First-principles data

1. Zn3Au2Ni (P4/mmm, tetragonal): PBEsol cell volume per atom 14 Å^3/atom
2. Zn2Sc2O5 (P-3m1, trigonal): optPBE-vdW (remark: doubtful: it includes the strain energy of another functional's geometry) formation energy per atom -2.6 eV atom⁻¹
3. Y3Al3In2N8 (P2/m): mBEEF conduction-band effective mass 0.23 m₀
4. Ga5Al3P8 (Cm), Ge substituting for P (site 4 of 8), 1 in 16: r²SCAN (remark: doubtful: the moment doesn't fit the electron count, so bands are partly filled on this k-mesh) total spin moment ms of the cell 0.556 μB, maximum spin magnetic moment on a single atom 0.118 μB
5. Hf3Zr9O4 (R32): vdW-DF2 N(E) within ~0.4 eV of EF 0.626 states/eV per atom
6. PtCoIr2 (P4mm, tetragonal), (110) face, 5.7 Å film: vdW-DF2 (remark: doubtful: it includes the strain energy of another functional's geometry) surface formation energy 1.8 J m-2
7. NaO3 (Imm2, orthorhombic), (010) face, 8.1 Å film: HSE06 (remark: doubtful) work function Φ 5.7 eV
8. ZnAu4Sr2Si3 (C222, orthorhombic), Sn atom occupying a Si lattice site (5-fold site), 1 in 9: r²SCAN lattice constant a 6.277 Å, b 6.353 Å, lattice parameter c 10.31 Å, doped-site bond distance d_avg, averaged over the 5 nearest neighbours 2.806 Å, change in average atomic volume 2.289 %
9. SnIn4Mg4 (I4/mmm, tetragonal): r²SCAN+SOC formation energy per atom -0.1 eV atom⁻¹
10. MnGaGe (P4/nmm): r²SCAN N(E) within ~0.4 eV of EF 0.455 states/eV per atom, spin polarisation near the Fermi level -21.38 %, maximum spin magnetic moment on a single atom 3.370 μB; vs measured: ordered moment = 1.66 μB (Cu2Sb type, for Mn, M(I) site)
11. Zn6NbTa (P4/mmm, tetragonal): HSEsol calculated VBM–CBM gap 0.0 eV
12. HgZrS2 (R-3m, rhombohedral), (11-20) face, 5.4 Å film: r²SCAN valence band maximum below the vacuum level 5.1 eV
13. Ni5Cu3In4 (P2/m), Ge substituting for In (next to 3 Cu and 7 Ni), 1 in 8: LDA (remark: doubtful: it includes the strain energy of another functional's geometry) substitution energy -1.0 eV
14. CaPb2O2Cl2, sheet: HISS CBM depth below vacuum 2.6 eV
15. HgAu2SiSTeSe2 (Cm, monoclinic): PBEsol formation energy per atom -0.1 eV atom⁻¹
16. Yb9Si13Ge2 (Cm, monoclinic), middle pair: HSE06 (remark: doubtful: it includes the strain energy of another functional's geometry) E_int of the pair (< 0 for attraction) 0.022 eV
17. VGaO4 (C2/m, monoclinic), (001) face, 18.6 Å film: PBEsol CBM depth below vacuum 4.9 eV
18. CaCs2I2Cl2 (I4/mmm, tetragonal): r²SCAN formation energy per atom -2.2 eV atom⁻¹
19. TiSbSe4, neutral Sb monovacancy in a sheet, 36-atom cell: HSE06 N(E) within ~0.4 eV of EF 0.150 states/eV per atom
20. PdNb2S2Se4 (C2/m): rVV10 formation energy per atom -0.8 eV atom⁻¹
21. BiAg5Te6 (C2/m, monoclinic), (010) face, 12.4 Å film: r²SCAN average nearest-neighbour interatomic distance 2.835 Å, height difference between the highest and lowest nuclei in the film 10.70 Å, minimum atomic pair distance r_min 2.797 Å
22. Au2Y2Sr2SeS5 (Pm, monoclinic): PBEsol formation energy per atom -1.6 eV atom⁻¹
23. TlKRb2Br4 (P2/m, monoclinic), Te atom occupying a Br lattice site (next to 2 K, 3 Rb and 1 Tl), 1 in 16: MACE-MPA-0 (machine-learned potential) substitution energy 2.7 eV
24. Zr3HfP4 (Pm-3m, cubic), Sb atom occupying a P lattice site (next to 2 Hf and 4 Zr), 1 in 16: LDA N(E) within ~0.4 eV of EF 0.460 states/eV per atom
25. AlZn2BaGe (I4mm, tetragonal), (100) face, 6.7 Å film: HISS+SOC calculated VBM–CBM gap 0.0 eV
26. ThSiSe (I4/mmm, tetragonal), Ni atom occupying a Si lattice site, 1 in 10: r²SCAN (remark: doubtful) N(E) within ~0.4 eV of EF 0.265 states/eV per atom
27. Pt7MnSi2 (I4/mmm, tetragonal), (100) face, 5.9 Å film: HSE06 (remark: not the ground state; doubtful: it includes the strain energy of another functional's geometry) surface formation energy 1.9 J m-2
28. Ga3Ni2Mn (P4/mmm, tetragonal), (101) face, 10.5 Å film: r²SCAN average nearest-neighbour interatomic distance 2.476 Å, height difference between the highest and lowest nuclei in the film 9.784 Å, minimum atomic pair distance r_min 2.363 Å
29. GaAl6PAs6 (R3m), neutral Al interstitial, 42-atom cell: LDA calculated largest eigenvalue gap in the neighborhood of the Fermi level 0.203 eV, calculated gap between the highest occupied and lowest unoccupied levels 0.000 eV
30. Pd3Te2 (Cmcm, orthorhombic), (110) face, 3.7 Å film: r²SCAN surface formation energy 0.7 J m-2
31. CdAg2Ca5 (Fmmm, orthorhombic), Mg atom occupying an Ag lattice site, 1 in 8: HSE06 N(E) within ~0.4 eV of EF 0.596 states/eV per atom
32. Zn2Ag2Ca (I4/mmm, tetragonal), neutral Ca monovacancy, 25-atom cell, from the pure elements: PET-OMAD-S (machine-learned potential) E_f 2.8 eV